* O vacancy near the interface of the (001) face of monoclinic HfO$_{2}$ on amorphous SiO$_{2}$, 0.8 Å from interface 2 in m-HfO$_{2}$: DFT (r2SCAN) (remark: one site in one model; the same calculation in HSE06 missed its lab check) transition level above valence band of monoclinic HfO2 (+1/0) 3.47 eV, transition level above valence band of monoclinic HfO2 (0/-1) 4.57 eV